[PBEsol] SrAl4 in I4/mmm, point defect Ge(Al) (4-fold site), 1 in 20: a-axis lattice constant = 4.446 Å, cell parameter along the c axis = 11.05 Å, average nearest-neighbor distance at the 4-coordinate dopant site = 2.632 Å, relative change in mean atomic volume = 0.241 %
[LDA] Ti4AlGeC2 in P-6m2, In substituting for Ge, 1 in 4: a-axis lattice constant = 3.035 Å, cell parameter along the c axis = 13.28 Å, average nearest-neighbor distance at the 12-coordinate dopant site = 2.914 Å, relative change in mean atomic volume = 1.614 %
[PBEsol] HfSe2, sheet: a-axis lattice constant = 3.710 Å, separation of the outermost nuclei along the surface normal = 3.150 Å
[PBE] ScCu2GaO4 in P-3m1: a-axis lattice constant = 3.134 Å, cell parameter along the c axis = 11.50 Å
[r²SCAN] RuGe in Pm-3m, point defect Au(Ru), 1 in 16: a-axis lattice constant = 3.030 Å, average nearest-neighbor distance at the 8-coordinate dopant site = 2.714 Å, relative change in mean atomic volume = 1.735 %
[PBE] Pd5CdSe in P4/mmm, point defect Co(Cd), 1 in 4: a-axis lattice constant = 4.046 Å, cell parameter along the c axis = 7.102 Å, average nearest-neighbor distance at the 12-coordinate dopant site = 2.791 Å, relative change in mean atomic volume = -1.371 %
[PBE] Al4GeO8 in C2/m: a-axis lattice constant = 11.84 Å, b-axis length = 2.946 Å, cell parameter along the c axis = 9.235 Å, crystal density = 3.859 g/cm³, average nearest-neighbor distance = 1.813 Å, interaxial angle β in the conventional cell = 124.5 degrees; vs experimental value: Al4GeO8 (phase not stated): density = 3.63 g/cm³
[PBEsol] ZrCrCN in P3m1: a-axis lattice constant = 3.019 Å, cell parameter along the c axis = 5.396 Å, crystal density = 6.600 g/cm³, average nearest-neighbor distance = 2.136 Å, minimum nearest-neighbour distance = 2.067 Å